{"compound": "tetragonal MgPrGe", "space_group": "P4/nmm", "method": "r2SCAN", "formation energy [eV per atom]": -0.69}
{"compound": "HfO2: the (−111) surface of monoclinic HfO2 with 3 F and 3 H added, structure 117a1a", "method": "PBEsol", "E − E_start [eV]": -0.58}
{"compound": "cubic Co₃Pa", "space_group": "Pm3̄m", "method": "r2SCAN", "maximum atomic magnetic moment μ_max [μ_B]": 0.80, "J_s [T]": 0.32, "abs((N_↑ − N_↓)/(N_↑ + N_↓)) at E_F [%]": 76}
{"compound": "CsCuH2S2", "space_group": "P21/c", "system": "(010) surface", "method": "r²SCAN+rVV10", "E_surf [J m-2]": 0.15}
{"compound": "K2ZnTe2", "space_group": "Ibam", "method": "r²SCAN+rVV10", "atomic volume [Å³ per atom]": 34.9}
{"compound": "orthorhombic PbCdSb₂P₁₂", "space_group": "Pnma", "method": "HSE06", "calculated band gap E_g [eV]": 1.03}
{"compound": "orthorhombic GaScS₃", "space_group": "Cmc2₁", "method": "HSE06", "calculated band gap E_g [eV]": 2.65}
{"compound": "triclinic SnCuF₆", "space_group": "P1̄", "method": "r²SCAN, with faces that a learned potential relaxed and DFT didn't", "E_f (5 nm NP, from slabs relaxed by MLIP, not DFT) [eV per atom]": -2.337}